At the PBEsol level, cubic CdCo₃N (Pm3̄m, no. 221) (compare: elements) shows a PBEsol band gap of 0.00 eV.
According to PBEsol, tetragonal V₄FeMn₁₅N₂₀ (P4/m, no. 83) (compare: mixture) has a PBEsol band gap of 0.00 eV.